Computed values

Task: estimate the r²SCAN+rVV10//rev-vdW-DF2 result for the dissociation of adsorbed SiCl3CH2CHCH2 into adsorbed CH2CHCH2 and SiCl3 on Ni/Si-terminated NiSi(010) (lattice parameters b < a < c) (remark: the same calculation in rev-vdW-DF2 missed its lab check; DFT didn't follow the whole path).
Answer: energy barrier for the surface reaction from the adsorbed initial state 0.97 eV and transition-state energy referenced to the vapor-phase reactant -1.53 eV

Q: What does DFT-r2SCAN give for monoclinic P21/c ZrO2 co-doped with Sc (6.25%) and W (3.12%) on the cation sublattice (0 GPa, Zr29Sc2WO64 quasirandom supercell, single configuration)?
A: The ⟨ε^S⟩, static relative permittivity is 20.5, the ε_min^S (static, smallest principal value) is 16.7, the intermediate principal low-frequency dielectric constant at constant strain, ionic plus electronic is 21.5 and the ε_max^S (static, largest principal value) is 23.4.